First-principles data

Calculations on Co$_{3}$Cu (P4/mmm) with HSE06 (remark: doubtful: it includes the strain energy of another functional's geometry) yield an E$_{f}$ of 0.01 eV per atom.
Calculations on a neutral vacant iridium site (site 3 of 3) in Sr$_{2}$Ir$_{4}$InSb$_{3}$ (P$\bar{4}$m2) (40-site supercell, all Δμ = 0 relative to the elemental phases) with PBEsol yield a formation energy of 0.25 eV.